{"compound": "product complex of the gas-phase abstraction Ir(MeCp)(chd) + F → Ir(cyclo[C(CH2)CHCHCHCH])(chd) + HF", "system": "doublet; chd: 1,3-cyclohexadiene", "method": "ωB97X-D3(BJ)", "interatomic distance R(C-H) for the bond cleaved during the reaction [Å]": 2.90, "Mayer bond order of the C–H bond broken in the reaction": 0.00, "r(F–H) for the bond made in the reaction [Å]": 0.95, "Mayer bond order of the new F–H bond made by the reaction": 0.91}
{"compound": "the reactant complex of the gas-phase abstraction Al(CH3CH(CH3)O)(CH3)2 + H → Al(CH3CH(CH3)O)(CH2)(CH3) + H2", "system": "doublet", "method": "ωB97X-D3(BJ)", "interatomic distance R(C-H) for the bond cleaved during the reaction [Å]": 1.09, "Mayer bond order of the C–H bond broken in the reaction": 0.95, "interatomic distance for the H-H bond made in the reaction [Å]": 2.98, "Mayer bond index for the H-H bond formed by the reaction": 0.00}
{"compound": "homogeneous gas-phase step Ir(Me-amd)(CO)₂ + NH₂ ⟶ Ir(CH₃NC(CH₃)NCH₂)(CO)₂ + NH₃, with Me-amd = N,N'-dimethylacetamidinate", "system": "Me-amd: N,N'-dimethylacetamidinate", "method": "ωB97X-D3(BJ)", "reacting C-H bond length in reactant 1 [Å]": 1.10, "C-H Mayer BO (reacting bond, reactant 1)": 0.95, "q(Ir) (Hirshfeld, reactant 1) [e]": 0.06, "Hirshfeld charge q(C) at the first reactant's reaction site [e]": -0.07}
{"compound": "the gas-phase abstraction Al(C2H5)3 + H → Al(CH3CH)(C2H5)2 + H2", "method": "ωB97X-D3(BJ)", "reacting C-H bond length in reactant 1 [Å]": 1.11, "C-H Mayer BO (reacting bond, reactant 1)": 0.90, "q(Al) (Hirshfeld, reactant 1) [e]": 0.57, "Hirshfeld charge q(C) at the first reactant's reaction site [e]": -0.26}
{"compound": "reactant complex of the gas-phase abstraction Ru(cymene)(chd) + CH3 → Ru(cyclo[C(C(CH3)2)CHCHC(CH3)CHCH])(chd) + CH4", "system": "doublet; chd: 1,3-cyclohexadiene, cymene: p-cymene", "method": "ωB97X-D3(BJ)", "interatomic distance R(C-H) for the bond cleaved during the reaction [Å]": 1.10, "Mayer bond order of the C–H bond broken in the reaction": 0.92, "r(C–H) for the bond made in the reaction [Å]": 2.78, "Mayer bond order of the new C–H bond made by the reaction": 0.03}
{"compound": "reactant complex of the gas-phase oxidative addition Rh(C2H4)(acac) + CH4 → RhH(C2H4)(acac)(CH3)", "system": "singlet; acac: acetylacetonate", "method": "ωB97X-D3(BJ)", "interatomic distance R(C-H) for the bond cleaved during the reaction [Å]": 1.13, "Mayer bond order of the C–H bond broken in the reaction": 0.83, "r(Rh–C) for the bond made in the reaction [Å]": 2.41, "Mayer bond order of the new Rh–C bond made by the reaction": 0.26, "r(Rh–H) for the bond made in the reaction [Å]": 1.87, "Mayer bond order of the new Rh–H bond made by the reaction": 0.20}
{"compound": "Sn(CH₃)₄ + H → Sn(CH₂)(CH₃)₃ + H₂ abstraction transition state in the gas phase", "system": "along the doublet reaction coordinate", "method": "ωB97X-D3(BJ)", "C···H separation in the bond undergoing cleavage [Å]": 1.38, "order of the breaking carbon-hydrogen bond from Mayer analysis": 0.44, "H–H bond-forming distance [Å]": 0.93, "MBO(H–H) for the bond being formed": 0.53}
{"compound": "reactant complex of the gas-phase abstraction Ni(Me-amd)2 + OH → Ni(CH3NC(CH3)NCH2)(Me-amd) + H2O", "system": "doublet; Me-amd: N,N'-dimethylacetamidinate", "method": "ωB97X-D3(BJ)", "interatomic distance R(C-H) for the bond cleaved during the reaction [Å]": 1.10, "Mayer bond order of the C–H bond broken in the reaction": 0.95, "r(O–H) for the bond made in the reaction [Å]": 2.56, "Mayer bond order of the new O–H bond made by the reaction": 0.00}
{"compound": "transition state of the gas-phase oxidative addition Pt(acac)2 + CH4 → PtH(acac)2(CH3)", "system": "singlet path, step 2 of 2; acac: acetylacetonate", "method": "ωB97X-D3(BJ)", "interatomic distance R(C-H) for the bond cleaved during the reaction [Å]": 1.40, "Mayer bond order of the C–H bond broken in the reaction": 0.44, "r(Pt–C) for the bond made in the reaction [Å]": 2.14, "Mayer bond order of the new Pt–C bond made by the reaction": 0.62, "r(Pt–H) for the bond made in the reaction [Å]": 1.59, "Mayer bond order of the new Pt–H bond made by the reaction": 0.60}
{"compound": "reactant complex of the gas-phase abstraction Ti(N(CH3)2)2Cl2 + CH3 → Ti(CH3NCH2)(N(CH3)2)Cl2 + CH4", "system": "S = 1/2", "method": "ωB97X-D3(BJ)", "interatomic distance R(C-H) for the bond cleaved during the reaction [Å]": 1.11, "Mayer bond order of the C–H bond broken in the reaction": 0.94, "r(C–H) for the bond made in the reaction [Å]": 3.31, "Mayer bond order of the new C–H bond made by the reaction": 0.00}
{"compound": "intermediate of the gas-phase oxidative addition IrCp + CH4 → IrH(CH3)Cp", "system": "2S + 1 = 3, old and new bonds coexisting", "method": "ωB97X-D3(BJ)", "interatomic distance R(C-H) for the bond cleaved during the reaction [Å]": 1.14, "Mayer bond order of the C–H bond broken in the reaction": 0.84, "r(Ir–C) for the bond made in the reaction [Å]": 2.33, "Mayer bond order of the new Ir–C bond made by the reaction": 0.29, "r(Ir–H) for the bond made in the reaction [Å]": 1.99, "Mayer bond order of the new Ir–H bond made by the reaction": 0.18}
{"compound": "B(CH₃)₃ + O → B(CH₂)(CH₃)₂ + OH abstraction transition state in the gas phase", "system": "triplet pathway", "method": "ωB97X-D3(BJ)", "C···H separation in the bond undergoing cleavage [Å]": 1.26, "order of the breaking carbon-hydrogen bond from Mayer analysis": 0.60, "O-H distance (forming bond) [Å]": 1.28, "Mayer bond order of the forming O-H bond": 0.41}
{"compound": "the transition state of the gas-phase abstraction Rh(EtCp)(chd) + F → Rh(cyclo[C(CHCH3)CHCHCHCH])(chd) + HF", "system": "doublet path; chd: 1,3-cyclohexadiene", "method": "ωB97X-D3(BJ)", "C···H separation in the bond undergoing cleavage [Å]": 1.35, "order of the breaking carbon-hydrogen bond from Mayer analysis": 0.51, "F-H distance (forming bond) [Å]": 1.18, "Mayer bond order of the forming F-H bond": 0.43}
{"compound": "gas-phase abstraction Co(EtCp)2 + H → Co(cyclo[C(CH2CH2)CHCHCHCH])(EtCp) + H2", "method": "ωB97X-D3(BJ)", "reacting C-H bond length in reactant 1 [Å]": 1.10, "C-H Mayer BO (reacting bond, reactant 1)": 0.97, "q(Co) (Hirshfeld, reactant 1) [e]": 0.11, "Hirshfeld charge q(C) at the first reactant's reaction site [e]": -0.12}
{"compound": "H + Ta(CH₃O)₅ → H₂ + Ta(CH₃O)₄(HCHO) (abstraction, gas phase)", "method": "ωB97X-D3(BJ)", "reacting C-H bond length in reactant 1 [Å]": 1.10, "C-H Mayer BO (reacting bond, reactant 1)": 0.96, "q(Ta) (Hirshfeld, reactant 1) [e]": 0.87, "Hirshfeld charge q(C) at the first reactant's reaction site [e]": -0.03}